{"formula": "BaAgNaSe2", "sg": "Cmme", "xc": "r2SCAN+D3(BJ)", "remark": "doubtful", "directionally averaged hole effective mass (harmonic mean) [m0]": 0.711}
{"formula": "TlNO2", "sg": "P3_121, no. 152", "case": "-2.4% biaxial strain in the (0001) plane", "xc": "optB88-vdW", "remark": "doubtful", "directionally averaged hole effective mass (harmonic mean) [m0]": 2.875}
{"formula": "AuLi2S2", "sg": "I4/mmm", "xc": "SOGGA", "remark": "doubtful: it includes the strain energy of another functional's geometry", "formation enthalpy [eV atom⁻¹]": -0.65}
{"formula": "Sc2Al3BN6", "sg": "R3, no. 146", "xc": "GGA-PBEsol", "formation enthalpy [eV atom⁻¹]": -1.39}
{"formula": "Ti5MoCo4", "sg": "P4/mmm, no. 123", "case": "+2.25% biaxial strain in the (001) plane, other dimensions held", "xc": "EAM (force field)", "strain energy Es [meV per atom]": 12.53, "mean biaxial stress (tension positive) [GPa]": 5.809}
{"formula": "HfSnS3Te", "sg": "P3m1, no. 156", "xc": "vdW-DF3-opt2", "calculated VBM–CBM gap [eV]": 0.00}
{"formula": "RhCo7", "sg": "Fm-3m", "xc": "GGA-PBEsol", "remark": "without LO-TO splitting", "highest optical phonon frequency at Γ [1/cm]": 267}
{"formula": "C6Cl2N2S4", "sg": "P2_1/c, no. 14", "xc": "HSE06+D3", "minimum distance from Cl to its nearest neighbors [angstrom]": 1.702, "longest Cl bond length in the first coordination shell [angstrom]": 1.702}
{"formula": "La4RhAg3", "sg": "Pmm2", "case": "-2.25% biaxial strain in the (100) plane", "xc": "r²SCAN", "mean atomic volume [Å3/atom]": 27.2}
{"formula": "Co3Pt4Cu5", "sg": "P3m1, no. 156", "case": "on the lattice of Co3Ag4Cu5", "xc": "rVV10", "density of states N(E) averaged over approximately EF ± 0.4 eV [states/eV per atom]": 0.802, "spin polarisation of the electronic states near the Fermi level [%]": -35.55, "maximum local spin moment [Bohr magnetons]": 1.843}
{"formula": "La6GeTe3S2", "sg": "C2/m, no. 12", "case": "+2.4% uniaxial strain along [010], other dimensions held", "xc": "GGA-PBEsol", "calculated VBM–CBM gap [eV]": 0.00}
{"formula": "LuNb2Al4", "sg": "I4/mmm, no. 139", "xc": "GGA-PBEsol", "density of states N(E) averaged over approximately EF ± 0.2 eV [states/eV per atom]": 0.491}
{"formula": "Al3Sb2Se", "sg": "Immm, no. 71", "xc": "SG4", "density of states N(E) averaged over approximately EF ± 0.2 eV [states/eV per atom]": 0.274}
{"formula": "GaAlPAs", "sg": "P3m1", "case": "+3% biaxial strain in the (0001) plane", "xc": "LDA (VWN)", "effective mass of electrons [m0]": 0.07}
{"formula": "IrCo2NiAl4", "sg": "R-3m", "xc": "MACE-MPA-0 (machine-learned potential)", "mean atomic volume [Å3/atom]": 12.3}
{"formula": "MnTiSb2", "sg": "P-3m1", "case": "spins parallel", "xc": "MS-B86bl", "density of states N(E) averaged over approximately EF ± 0.4 eV [states/eV per atom]": 0.524, "spin polarisation of the electronic states near the Fermi level [%]": 8.02, "maximum local spin moment [Bohr magnetons]": 3.686}
{"formula": "PbPd6Bi", "sg": "Amm2, no. 38", "xc": "vdW-DF2", "calculated VBM–CBM gap [eV]": 0.00}
{"formula": "Fe4Co4PtNi", "sg": "Amm2, no. 38", "case": "-1.5% uniaxial strain along [001]", "xc": "SevenNet-l3i5 (machine-learned potential)", "mean atomic volume [Å3/atom]": 11.5}
{"formula": "TiMnCo2", "sg": "P4/mmm, no. 123", "xc": "LDA", "mean atomic volume [Å3/atom]": 11.4}
{"formula": "Mn3Al", "sg": "P4/mmm, no. 123", "xc": "r²SCAN", "calculated VBM–CBM gap [eV]": 0.00}
{"formula": "CaMg3La2Pt4", "sg": "C222, no. 21", "xc": "r²SCAN", "density of states N(E) averaged over approximately EF ± 0.2 eV [states/eV per atom]": 0.506}
{"formula": "KInI3", "sg": "R3, no. 146", "xc": "GGA-PBEsol", "remark": "doubtful", "low-frequency dielectric constant": 16.9}
{"formula": "YLuO3", "sg": "Pnma", "case": "+3% biaxial strain in the (100) plane, other dimensions held", "xc": "HSE", "calculated VBM–CBM gap [eV]": 5.64}
{"formula": "Mn16SnGe", "sg": "C2/m, no. 12", "case": "+3.6% uniaxial strain along [010], other dimensions held", "xc": "GGA-PBEsol", "strain energy Es [meV per atom]": 16.00, "σ (uniaxial, tension positive) [GPa]": 12.13}